r2SCAN predicts that a neutral zirconium vacancy (VZr) in Zr2In9 (P-3) (33-atom cell) has a density of states within about 0.4 eV of the Fermi level of 0.382 states/eV per atom.
HSE06 gives Y2Nb16C9 (C2/m) (middle pair) (remark: doubtful: it includes the strain energy of another functional's geometry) an interaction energy of the pair (negative for attraction) of -0.164 eV.
optPBE-vdW predicts that Y5Sc3As8 (R-3m) has a volume of 23.4 Å³/atom.
RPA@r2SCAN gives Mg3CdB8 (P6/mmm) an energy of mixing from MgB2 and CdB2 in the P6/mmm structure of 8.901 meV/atom.
HSE06 gives the (0 1 0) surface of In4AsSb3 (C2/m) (8.3 Å film) (remark: doubtful: it includes the strain energy of another functional's geometry) a surface energy of 0.41 J/m2.
r2SCAN+D3(BJ)-ATM+SOC predicts that a neutral bismuth vacancy (VBi) in AgInBi (F-43m) (24-atom cell, from the pure elements) has a formation energy of 0.75 eV.
HSE06 gives the (1 0 0) surface of Y3Sc2InN6 (C2/m) (10.0 Å film) a calculated band gap of 1.69 eV.
PBEsol predicts that the (0 1 0) surface of Mg2CdZnS4 (Cm) (4.0 Å film) has an ionization potential of 6.48 eV.
HSE06 predicts that a neutral sodium vacancy (VNa) in NaGaBr4 (Pnma) (24-atom cell) (remark: doubtful: the run may have ended in a false, metastable or unconverged electronic or spin state) has a calculated widest gap near the Fermi level of 4.561 eV, a calculated gap between filled and empty levels of 0.000 eV and a largest spin moment on one atom of 0.168 μB.
r2SCAN gives Cu substituting for Ni in PtPdNi2Si2 (P4mm) (1 in 8) a substitution energy of 1.14 eV.
MACE-MPA-0 (machine-learned potential) predicts that the (1 0 0) surface of NaO (Immm) (12.5 Å film) has a surface energy of 0.53 J/m2.
BEEF-vdW predicts that FeMoCo16 (C2/m) (remark: doubtful: it includes the strain energy of another functional's geometry) has a formation energy of 0.08 eV/atom.
r2SCAN gives the (1 1 0) surface of HfZr4C5 (I4/mmm) (9.3 Å film) a work function of 3.96 eV.
HSE06 gives Ga substituting for Au in purple plague (AuAl2) (Fm-3m) (12.5% Ga) a density of states within about 0.4 eV of the Fermi level of 0.228 states/eV per atom.
HSE06 gives Rb2TiBr4I2 (C2/m) a calculated band gap of 2.34 eV.
PET-OMat-S (machine-learned potential) predicts that PdNi2Sn (P4/mmm) has a formation energy of -0.26 eV/atom.
r2SCAN+D4 gives As substituting for S (next to 2 Ac, 1 La and 3 Rb) in Rb2AcLaS4 (P2/m) (1 in 16) a net spin moment of the cell of 1 μB and a largest spin moment on one atom of 0.603 μB.
LDA predicts that K2Na2HgAs2 (R-3m) has an electron effective mass of 0.21 m_e.
PBEsol predicts that N substituting for O in LaSnO (P4/nmm) (1 in 8) has a substitution energy of 3.95 eV.
PBEsol predicts that Zn substituting for Pt in Ti2Pt3Cu3 (R32) (1 in 12) has a density of states within about 0.4 eV of the Fermi level of 0.331 states/eV per atom.
AM05 gives the (0 1 0) surface of PtSeTe (P21/m) (5.9 Å film) (remark: doubtful) a density of states within about 0.2 eV of the Fermi level of 0.474 states/eV per atom.
HSE06 predicts that a neutral cadmium vacancy (VCd) (site 2 of 2) in Mg3Cd3Zn2Se8 (P-4) (32-atom cell) has a calculated widest gap near the Fermi level of 1.633 eV, a calculated gap between filled and empty levels of 0.000 eV, a net spin moment of the cell of 2 μB and a largest spin moment on one atom of 0.313 μB.
vdW-DF3-opt2 gives a sheet of TaMoS4 (Pmma) (1 layer) a density of states within about 0.2 eV of the Fermi level of 0.464 states/eV per atom.
r2SCAN+D3(BJ) gives Sc2VInN (P4/mmm) a density of states within about 0.4 eV of the Fermi level of 0.538 states/eV per atom, a spin polarisation near the Fermi level of 16.11 % and a largest spin moment on one atom of 1.660 μB.
r2SCAN+rVV10 predicts that a neutral H interstitial in CoSe (P-3m1) (36-atom cell, Co-rich) has a formation energy of 0.52 eV.
PBEsol predicts that Sr2PdGa3 (P-6m2) has a density of states within about 0.4 eV of the Fermi level of 0.593 states/eV per atom.
r2SCAN predicts that the (1 1 0) surface of SrAgBi (F-43m) (5.0 Å film) has a calculated band gap of 0.65 eV.
r2SCAN+D3(BJ)-ATM predicts that BaH2TeO2F4 (Pmn21) has a formation energy of -2.29 eV/atom.
rev-vdW-DF2 predicts that Ga2SeS (R3m) has a volume of 23.3 Å³/atom.
r2SCAN predicts that a neutral arsenic vacancy (VAs) in CsAsH (C2/m) (54-atom cell) has a calculated widest gap near the Fermi level of 1.071 eV and a calculated gap between filled and empty levels of 0.000 eV.
r2SCAN gives the (110) surface of Fe2Co3Pt5 (P4/mmm) (7.6 Å film) a surface energy of 2.20 J/m2.
HISS gives the (0 0 1) surface of PdAu2Zn6 (C2/m) (7.8 Å film) a calculated band gap of 0.00 eV.